Calculated properties

* AgAsO₂ (Pna2₁, no. 33): DFT-r2SCAN density 5.92 g/cm³, energy above competing phases 73 meV/atom, cohesive energy 3.72 eV/atom
* V₃MoO₆ (R3, no. 146), gap: own, wavelength: 589, thickness: 50: r2SCAN with independent particles and r2SCAN's gap, where absorption reaches 1 per μm (remark: by direct transitions alone, 0.22 eV above the indirect gap) photon energy at which absorption reaches 1 per μm 0.28 eV
* Gd₃FeO₆ (Cmc2₁, no. 36): DFT-r2SCAN calculated band gap 2.55 eV
* CrVO4-type VPO4 (Cmcm): Boltzmann equation in r2SCAN+U (remark: without scattering by spins) ratio of the lattice thermal conductivity in r2SCAN+U at 300 K in the best direction to that in the worst 1.41, lattice thermal conductivity in r2SCAN+U at 300 K in the worst direction 18.22 W/(m K), mean lattice thermal conductivity at 300 K by the Boltzmann equation in r2SCAN+U 21.20 W/(m K)
* Mn3Co3Ga2 (P-4m2), (112) surface: DFT-r2SCAN work function 4.67 eV
* orthorhombic perovskite gadolinium orthogallate: DFT-HSE06 calculated least direct gap 5.73 eV
* cementite-type tricobalt carbide: DFT-r2SCAN shear modulus 72 GPa, Young's modulus 198 GPa
* Ti₂NbAl₅ (P4/mmm, no. 123): DFT-r2SCAN (remark: the magnetic order is undecided) largest atomic moment 0.29 μB, magnetisation 0.03 T, size of the spin polarisation at Fermi level 11 %, lead of parallel spins over the best other order 0.0 meV per magnetic atom
* hcp Tm (P63/mmc), (10-11) surface: r2SCAN+rVV10 surface energy 1.27 J/m2
* Pd₂InSn₂ (P4/mbm, no. 127): DFT-r2SCAN calculated band gap 0.00 eV
* BaIn₂P₂ (P2₁/m, no. 11): G₀W₀@r2SCAN (with r2SCAN's spin-orbit coupling added) calculated least direct gap by G0W0 with spin-orbit coupling 1.02 eV, calculated excess of the least direct gap over the band gap by G0W0 with spin-orbit coupling 0.00 eV
* LiSr4B3N6 (Im-3m): r2SCAN+rVV10 bulk modulus 82 GPa
* NdCuTe2 (P21/c): DFT-r2SCAN shear modulus 27 GPa, Young's modulus 70 GPa
* antiperovskite Ca₃BiN, temperature: 300, grain: 50, mass of: Bi, mass: 118.7: Boltzmann equation in r2SCAN, with Bi's mass set to 118.7 mean lattice thermal conductivity at 300 K by the Boltzmann equation in r2SCAN, with one element's mass changed 6.87 W/(m K), lattice thermal conductivity in its best direction at 300 K by the Boltzmann equation in r2SCAN, with one element's mass changed 6.87 W/(m K), lattice thermal conductivity in its worst direction at 300 K by the Boltzmann equation in r2SCAN, with one element's mass changed 6.87 W/(m K), ratio of the best direction's lattice thermal conductivity to the worst's at 300 K by the Boltzmann equation in r2SCAN, with one element's mass changed 1.00, mean lattice thermal conductivity with one isotope of each element at 300 K by the Boltzmann equation in r2SCAN, with one element's mass changed 6.98 W/(m K), mean width of the phonons, as a share of their frequency, at 300 K by the Boltzmann equation in r2SCAN, with one element's mass changed 1.83 %
* AlAsO₃ (aluminium arsenite) (R3̄, no. 148): DFT-HSE06 calculated band gap 5.13 eV
* Tb₃MgHg₂ (Cmmm, no. 65): DFT-r2SCAN (remark: 4f moments left out) net magnetic moment 0.00 μB/atom